p(2×2) asymmetric-dimer model of clean Si(100), one impact of a neutral 25 eV Ne atom, projectile launched perpendicular to the surface, aimed to miss top-layer silicon by 1.79 Å and silicon 1.4 Å deep by 0.84 Å, 0 K substrate, depths taken from the highest host atom, negative above it | r2SCAN molecular dynamics (remark: one trajectory, not a mean) | projectile depth at 0.8 fs -2.77 Å | projectile depth at 5.1 fs -2.12 Å | projectile depth at 9.3 fs -1.47 Å | projectile depth at 13.6 fs -0.82 Å | projectile depth at 18.1 fs -0.18 Å | projectile depth at 22.9 fs 0.45 Å
(10-10) face of GaN with no preadsorbed species, etch step CCl4(g) → CCl3 (on 2 Ga) + Cl (on 1 Ga), where the CCl3 is held only through its Cl, with no bond from its C to the surface (CCl4 breaking its C-Cl bond), A_cell = 0.99 nm² | RPBE//r2SCAN+rVV10 (remark: not checked against measurements) | adsorption energy E_ads before reaction (negative = exothermic) 0.12 eV
α-cristobalite SiO2(101) slab with 4.9 surface NH2 sites per nm², reaction N-H* + MgCp2 → N-Mg(C5H5)* + CpH (first ligand exchange), A_cell = 1.63 nm² | r2SCAN+rVV10 (remark: the surface is metastable, as it has a lower form) | reaction-induced change in the cell's outward surface dipole, with any gaseous byproduct removed, relative to the surface before the step -0.50 e Å
GaSb (gallium(III) antimonide) in F-43m, cubic, H interstitial at the Sb-core 30° Shockley partial dislocation, Burgers vector 1/6⟨112⟩, line along ⟨110⟩, glide plane (111), core structure: glide set, with its core atoms paired along the line, one defect per 17.3 Å of line | r2SCAN meta-GGA (remark: this method missed its lab check in Si; includes the potential of a charged line, which depends on the cell) | binding energy to the dislocation (positive = attractive) for a mid-gap Fermi level, charge state -1 at the core and +1 in the bulk 0.95 eV | binding energy to the dislocation in charge state -1 (positive = attractive) 1.15 eV
ZnO (zinc monoxide), Cr_Zn, total magnetic moment 2 μB for q = +2 and 3 μB for q = +1 | r2SCAN meta-GGA | ΔQ (+2/+1) 2.28 amu^½ Å | largest single-atom relaxation between charge states +2 and +1 0.19 Å
Re_Cu in a-Cu50Zr50, averaged over sites | PBEsol on r2SCAN geometries (remark: not checked against measurements; a learned potential made the glass; some hops end in hardly any well; only 1 site gave a value; sites were chosen for an easy hop of the host's atom) | E_m (hop into adjacent Cu vacancy) 0.62 eV
reaction 1/2 [Cu(Me-amd)]2(g) + 2 [AlH(CH3)2]2(g) → CuAl(s) + Al(Me-amd)(CH3)2(g) + 2 Al(CH3)3(g) + 2 H2(g), Me-amd: N,N'-dimethylacetamidinate | CCSD(T) with measured sublimation enthalpies and rev-vdW-DF2's formation energy of the solid | change in enthalpy on reaction, ΔH, at 298 K -0.81 eV
In-Ga-Zn oxide (amorphous, 3:1:1 metal atomic ratio), O atom (bonded to 3 In and 1 Zn at 2.01 to 2.21 Å), non-defective cell, melt-quench realization 5 | r2SCAN with semicore states (remark: such values missed their lab check; a learned potential made the glass) | NQCC C_Q for ¹⁷O -1.65 MHz
CH3CH2I* → CH3CHI* + H* on Ir(111) with 2.5 Me-amd per nm², 1.61 nm² cell, Me-amd: N,N'-dimethylacetamidinate | optB88-vdW//rev-vdW-DF2 (remark: the same calculation in rev-vdW-DF2 missed its lab check on clean surfaces' barriers; any barrier to entering the layer is left out) | saddle-point energy with respect to the gaseous reactant 0.31 eV
water attack on SiH(SiH3)2-H (a cluster analogue of silicon) with Si–H bond rupture in aqueous media, associative route in pure H₂O, 6 explicit waters in addition to the reactants | LC-ωPBE-D3(BJ)/SMD//B3LYP-D4 (remark: this method missed its lab check) | maximum Gibbs energy rise from the reactants or any minimum to a later transition state at 25 °C 109.6 kJ/mol | log₁₀(k_TST/s⁻¹) per bond (pure H₂O, 25 °C) -6.4
MgO (magnesium monoxide), (Ga_Mg + Ga_Mg) complex, charge -1, spin 1/2, about C2h symmetry, nucleus: Mg with 6 O at 2.01 to 2.12 Å, 4.24 Å from the atom with the most spin, mean of 4 alike | PBEsol on HSE06 geometries (remark: this charge is never the stable one) | ²⁵Mg quadrupolar coupling constant C_Q -3.94 MHz | net spin within the atom's Voronoi cell 0.004 electrons
an extra Y atom in amorphous Ta36Si14N50, relaxed from the largest voids, mean over sites | RPBE on r2SCAN geometries (remark: the same calculation in r2SCAN missed its lab check; a learned potential made the glass; the glass settled further at some sites; other atoms move most in some hops; an estimate, as the glass settled further at some sites; single hops understate the barrier to diffusion) | saddle-point solution energy of the lowest-barrier hop vs. bulk Y 0.75 eV